Simulation summary

TiTa2W3Ru3Sn (space group P4/nmm, #129) by r2SCAN -> density 14.48 g/cm³, cohesive energy 6.90 eV/atom, states at Fermi level 0.618 per eV per atom
Sc5Zr2N8 (space group Immm, #71) by r2SCAN -> formation energy -1.82 eV per atom
V3Ru3Os2CuGe (space group R3m, #160) by r2SCAN -> formation energy -0.25 eV per atom
Cd3ZnS4 (space group I-42m, #121) by G₀W₀@r²SCAN (with r²SCAN's spin-orbit coupling added) -> theoretical least direct gap by G0W0 with spin-orbit coupling 2.55 eV, theoretical excess of the least direct gap over the band gap by G0W0 with spin-orbit coupling 0.00 eV
YCo2Si2 (space group P4/nmm, #129) by r2SCAN -> plasma energy in r2SCAN 3.72 eV, resistivity at 300 K of a square wire 8 nm wide in r2SCAN 51.1 μΩ cm, phonon-limited resistivity at 77 K by Ziman's formula in r2SCAN 7.82 μΩ cm, Drude lifetime of the electrons at 300 K in r2SCAN 6.6 fs, rise of the phonon-limited resistivity with temperature at 300 K in r2SCAN 0.373 % per K, ratio of the highest to the lowest resistivity by direction 3.31
CdZnSb4 (space group P212121, #19) by r²SCAN's bands fitted to HSE06's (with spin-orbit coupling) -> band gap of the bands used, in HSE06 with spin-orbit coupling 1.14 eV
CsAg3Hg2SnAs4Te2Se10 (space group C2) by r²SCAN+rVV10 -> theoretical band gap 1.15 eV
Mg4RhPt6Si6 (space group Im-3m, #229), spin-orbit: if heavy by Eliashberg theory (on r²SCAN's linear response, with PBEsol's spin-orbit correction) -> superconducting temperature by isotropic Eliashberg theory 0.0 K, superconducting temperature by anisotropic Eliashberg theory in r2SCAN, with any correction for spin-orbit coupling 0.0 K, electron-phonon coupling λ 0.23, logarithmic mean energy of the phonons that couple in r2SCAN, with any correction for spin-orbit coupling 22.8 meV, Sommerfeld coefficient γ in r2SCAN, with any correction for spin-orbit coupling 9.14 mJ/(mol K²), product of λ and the phonons' mean square energy in r2SCAN, with any correction for spin-orbit coupling 199 meV²
LuAu3O6 (space group C2/m, #12) by r2SCAN -> volume 13.9 Å³ per atom
Ti3BN (space group Cmcm) by r2SCAN -> bulk modulus 211 GPa
LiAl3GeSb2 (space group Imm2, #44), temperature: 300, carriers: holes, doping: 19 by r2SCAN -> mobility of holes at 300 K by AMSET along the second-best axis 501 cm²/(V s), share of polar phonons in the pure crystal's scattering of holes at 300 K 86 %, rate at which polar phonons scatter holes in the pure crystal at 300 K 8.3 per ps, mobility with 10¹⁹ holes per cm³ at 300 K by AMSET 230 cm²/(V s), conductivity with 10¹⁹ holes per cm³ at 300 K by AMSET 369 S/cm, peak power factor with holes at 300 K by AMSET along the best axis 28.0 μW/(cm K²)
PbGeTe2 (space group R3m, #160), (01-15)-oriented surface by r²SCAN+rVV10 -> surface energy 0.39 J/m²
Ni2Rh3O8 (space group R-3m, #166) by r²SCAN+U -> bulk modulus 105 GPa
Ru2InP (space group Pmmn), (001) surface by r2SCAN -> surface energy 1.35 J/m²
TlAgS2 (space group I-42d) by HSE06 -> theoretical band gap 0.39 eV; vs experiment: TlAgS2 (phase not stated): band gap 1.1 eV
GeB2As4O11 (space group C2, #5), (310)-oriented surface by r2SCAN -> surface energy 0.58 J/m²